Crystal & Space group & System & Functional & Remark & Result \\
\hline
clean surface of InGaZnO$_4$ in the amorphous phase & - & surface Ga atom (bonded to 3 O, and to Cl of the adsorbate; 1.1 Å below the adsorbate-free surface's top heavy atom) beside reacted SiCl4 (split into Cl3Si (on O and Zn) and Cl (on Ga)), coverage 0.86 per nm² & r2SCAN on r2SCAN+rVV10 geometries & one small patch, and a learned potential made the glass; other products may be lower & net Bader charge of the gallium atom in the ground state 1.83 e; Bader charge of Ga with the core hole (hole charge included) 2.20 e \\
wurtzite GaN & P63mc & Mg on Ga's site, charge -1, atom: Ga with 4 N at 1.91 to 1.96 Å, 3.2 Å from the defect & r2SCAN & - & net Bader charge on Ga in the ground state 1.61 e; shift in the QTAIM atomic charge of Ga from its value in the defect-free crystal 0.00 e \\
monoclinic gallium oxide & - & substitutional Zn impurity at the Ga site (Zn$_{\mathrm{Ga}}$), charge -1, on the Ga site with 6 O at 1.94 to 2.07 Å & r2SCAN & - & q$_{Bader}$(Ga) averaged over 4 atoms 3.3 Å from the defect center 1.90 e \\